Simulation summary

Q: What does r2SCAN on r2SCAN+rVV10 geometries give for a surface Hf atom (bonded to 4 O and 2 F, and to F of the adsorbate; 3.3 Å below the adsorbate-free surface's top heavy atom) beside intact adsorbed MoF6 on non-crystalline HfO2 carrying 6.7 fluorine atoms per nm² of surface (coverage 0.84 per nm²) (remark: one small patch, and a learned potential made the glass; the surface is metastable, as it has a lower form; a bond of the surface opens)?
A: The ground-state q_Bader(Hf) is 2.69 e and the q_Bader(Hf) with the core hole (hole charge included) is 2.87 e.